Compound; Space group; Case; Functional; Result
TaW2S6; Cm; neutral S vacancy (V_S) (site 4 of 6), 27 atoms per supercell; r2SCAN+D3(BJ); "mean radial shift ⟨Δr⟩ of the defect's first neighbours (negative if inward) -0.034 Å; largest host-atom relaxation distance 0.094 Å"
Hf3Cu4Si2; P-62m; neutral Hf-on-Cu antisite (Hf_Cu) (12-fold site), 27 atoms per supercell; DFT (PBEsol); average DOS within approximately ±0.4 eV of the Fermi level 0.451 states/eV per atom
Zr3Ir2RhGa3; P-62m; (10-10)-oriented surface, 18.6-Å-thick slab; DFT (PBEsol); E_surf 2.28 J/m2
MoS2Cl3; P2_1/c; neutral Cl vacancy (V_Cl) (site 2 of 3), 24 atoms per supercell; CAM-B3LYP; "computed maximum gap around the Fermi energy 4.829 eV; computed E_gap (HOMO-LUMO) 4.829 eV; total magnetization of the cell 1 μ_B; maximum local spin moment 0.979 μ_B"